Simulation summary

According to PET-OMat-S (machine-learned potential), IrCo2RuSi4 (space group Pmmm) has a cell volume per atom of 12.1 Å^3/atom.

According to DFT (r2SCAN), SiGe2P4 (space group P21/m, No. 11) has a D_calc of 3.091 g cm⁻³, a mean nearest-neighbour distance of 2.278 Å, a lattice constant a of 9.854 Å, a cell parameter along the b axis of 3.741 Å, a cell length c of 9.923 Å and a β angle of the conventional unit cell of 119.2 °.

According to DFT-PBEsol, Ir3CuAl4 (space group P2/m, No. 10) has a DOS within ~0.2 eV of E_F of 0.345 states/eV per atom.

According to rVV10, LiC2N3 (space group Cmcm) has a compression modulus of 35 GPa.

At the DFT-PBEsol level, FePtF6 (space group P-31c, No. 163) shows a DOS within ~0.4 eV of E_F of 0.409 states/eV per atom, a degree of spin polarisation around E_F of -95.60 % and a maximum local spin moment of 3.693 Bohr magnetons.

According to PET-OMat-S (machine-learned potential), Cu8Al (space group C2/m, No. 12) has a cell volume per atom of 12.1 Å^3/atom.

According to DFT-PBEsol, InAl3BAs5 (space group R3m) has a heat of formation of -0.13 eV atom⁻¹.

At the DFT (r2SCAN) level, Ga3N2As (space group R3, No. 146) (at 1.5 gigapascals) shows a cell volume per atom of 14.6 Å^3/atom.

At the DFT-PBEsol level, MnRh5Cu2 (space group I4/mmm, No. 139) ((100) in-plane biaxial strain of -0.8%) shows a theoretical bandgap of 0.00 eV.

At the rev-vdW-DF2 level, Br3F (space group Cmc21) (at 4 GPa) shows a theoretical bandgap of 0.80 eV.

At the TPSS level, CaMgPH (space group R-3m, No. 166) ((0001) in-plane biaxial strain of +1%) shows an orientationally averaged effective hole mass (harmonic average) of 0.461 mₑ, an E_strain of 1.315 meV/atom and a mean in-plane stress (negative in compression) of 1.234 GPa.

According to DFT (LDA), Fe2Co3Ga (space group C2/m, No. 12) has a magnetic moment per atom of 1.53 Bohr magnetons per atom.

At the DFT (LDA) level, HfFe4Pt (space group F-43m, No. 216) (noncollinear tetrahedral spin configuration) shows a theoretical bandgap of 0.00 eV.

According to DFT-PBEsol, Ba2CrNbO6 (space group Fm-3m, No. 225) (ε_[111] = +0.8%, uniaxial) (remark: not the ground state) has a cell volume per atom of 12.8 Å^3/atom.

According to vdW-DF3-opt2, urea phase IV (CH4N2O) (at 0.5 gigapascals) has an orientationally averaged effective hole mass (harmonic average) of 3.491 mₑ.

At the DFT-PBEsol level, LaCr4Se8 (space group R-3m, No. 166) (FM) shows a heat of formation of -0.72 eV atom⁻¹.